Simulation summary

rev-vdW-DF2 predicts that a single N adatom on monolayer MoTe2 (remark: not checked against measurements; the adatom is metastable, as it's lower once it enters or rearranges the surface) has a ΔE_ads from the free atom (negative = exothermic) of -3.317 eV.

RPBE gives an Os adatom on Au(111) (remark: the same calculation in r2SCAN+rVV10 missed its lab check on metal adatoms) a ΔE_ads from the free atom (negative = exothermic) of -2.820 eV.

RPBE predicts that a single F adatom on bare NiAl(110) (remark: not checked against measurements) has a ΔE_ads from the free atom (negative = exothermic) of -4.459 eV.

DFT (PBEsol) gives a single Al atom adsorbed on Cu(111) at a biaxial strain of −3% (remark: the same calculation in r2SCAN+rVV10 missed its lab check on metal adatoms) a ΔE_ads from the free atom (negative = exothermic) of -3.240 eV.

DFT (PBEsol) gives a single O adatom on Ta(100) (remark: not checked against measurements) a ΔE_ads from the free atom (negative = exothermic) of -8.197 eV.

DFT (PBEsol) predicts that Pt₁ on bare wurtzite ZnO(101̄0) (remark: the same calculation in r2SCAN+rVV10 missed its lab check on metal adatoms; the adatom is metastable, as it's lower once it enters or rearranges the surface) has a ΔE_ads from the free atom (negative = exothermic) of -3.159 eV.

r²SCAN+rVV10 predicts that a Cr adatom on Ru(101̄0) (remark: this method missed its lab check on metal adatoms; the slab's magnetism may be an artefact) has a ΔE_ads from the free atom (negative = exothermic) of -3.643 eV.

DFT (PBEsol) predicts that a single Si adatom on α-quartz SiO2(0001) with 9.7 geminal silanols per nm² (remark: not checked against measurements; the adatom is only metastable, as it can react with the surface) has a ΔE_ads from the free atom (negative = exothermic) of -1.048 eV.

rev-vdW-DF2 predicts that one adsorbed Sn atom on the bare (101̄0) surface of AlN (remark: the same calculation in r2SCAN+rVV10 missed its lab check on metal adatoms) has a ΔE_ads from the free atom (negative = exothermic) of -2.845 eV.

rev-vdW-DF2 gives a single F adatom on bare rutile TiO2(110) (remark: not checked against measurements; depends on the slab's thickness) a ΔE_ads from the free atom (negative = exothermic) of -2.918 eV.

r²SCAN+rVV10 gives a single Cl adatom on Re(0001) (remark: not checked against measurements) a ΔE_ads from the free atom (negative = exothermic) of -4.142 eV.

RPBE gives a W adatom on Pt(100) (remark: the same calculation in r2SCAN+rVV10 missed its lab check on metal adatoms; the adatom is metastable, as it's lower once it enters or rearranges the surface) a ΔE_ads from the free atom (negative = exothermic) of -7.151 eV.